Computed values

[DFT (PBE)] macedonite (O3PbTi), Ga substituting for Pb, 1 of 6 replaced (remark: doubtful): net spin magnetisation per cell = 1 μB
[DFT (LDA)] orthorhombic ordered W0.5Mo0.5Se2 (Pmmn), Bi substituting for Se (next to 2 Mo and 1 W), with 6.25% bismuth (remark: doubtful): net spin magnetisation per cell = 0.001 μB, largest single-site spin moment (m_max) = 0.002 μB
[WC] AlN, neutral Al vacancy, (0001)-oriented, in-plane biaxial strain of -0.5%, supercell size 36 atoms: net spin magnetisation per cell = 3 μB, largest single-site spin moment (m_max) = 0.221 μB
[DFT (PBEsol)] wolframite-type MnMoO4, Fe substituting for Mn, 1 of 4 replaced (remark: not the ground state): net spin magnetisation per cell = 18.97 μB, largest single-site spin moment (m_max) = 3.696 μB